Computed values

| Compound | Space group | Functional | Computed energy gap [eV] |
|---|---|---|---|
| LaYAg2 | Fm-3m | DFT-HSE06 | 0.00 |